Simulation summary

Task: estimate the r2SCAN result for Sc2Co12Ge7 in #174.
Answer: shear modulus G 61 GPa and Young's modulus 160 GPa

Q: What does r2SCAN give for Hf5O2N5 in #12?
A: The shear modulus G is 144 GPa and the Young's modulus is 364 GPa.

Task: estimate the r2SCAN result for CaRhAs2 in #62.
Answer: shear modulus G 43 GPa and Young's modulus 107 GPa

Q: What does r2SCAN give for HfNb5C4 in #12?
A: The shear modulus G is 116 GPa and the Young's modulus is 299 GPa.

Task: estimate the PBEsol result for Y3Cu4Si4 in #71.
Answer: shear modulus G 84 GPa and Young's modulus 205 GPa

Task: estimate the r²SCAN+rVV10 result for Cu8Hg3RhSi4Te8Se8 in #5.
Answer: shear modulus G 23 GPa and Young's modulus 61 GPa

Task: estimate the r2SCAN result for BaPd2Ge in Pnma.
Answer: shear modulus G 24 GPa and Young's modulus 65 GPa

Task: estimate the r2SCAN result for LuYO3 in #194.
Answer: shear modulus G 67 GPa and Young's modulus 176 GPa